DFT results

clean RuAl(110), surface Al atom (bonded to 6 Ru and 3 Al, and to Cl of the adsorbate; level with the adsorbate-free surface's top heavy atom; one of 2 alike) beside reacted GeCl4 (split into ClGe (on Ru) and 3 × Cl (on Al and Ru)), 1.00 nm⁻² coverage; r²SCAN+rVV10 (remark: other products may be lower); shortest bond length Al-Ru 2.52 Å; longest bond length Al-Ru 2.70 Å; shortest bond length Al-Al 2.87 Å; longest bond length Al-Al 2.99 Å; bond length Al-Cl (to the adsorbate) 2.40 Å